DFT results

crystal	case	theory	remark	log10 of the uptake rate on Ru(0001) over that on hydroxylated Si3N4 (150 °C)	log10 of the uptake rate on Ru(0001) over that on hydroxylated Si3N4 (250 °C)	log10 of the uptake rate on Ru(0001) over that on hydroxylated Si3N4 (350 °C)
bare Ru(0001) versus β-Si3N4(0001) with 6.0 OH and 6.0 NH per nm²	initial uptake of bis(ethylcyclopentadienyl)ruthenium after the inhibitor bis(dimethylamino)dimethylsilane (100 Pa; a layer with a one-molecule gap in each cell wherever it stays), precursor at 10 Pa	transition-state theory on r2SCAN+rVV10 (no better than guessing on published processes)	this method missed its lab check on sticking probabilities; first steps on ideal surfaces, not a film's selectivity; the slab has a lower form; this approach missed its lab check on selectivity; uptake on Ru(0001) may be too high; uptake on hydroxylated Si3N4 is rough	21.3	17.0	14.1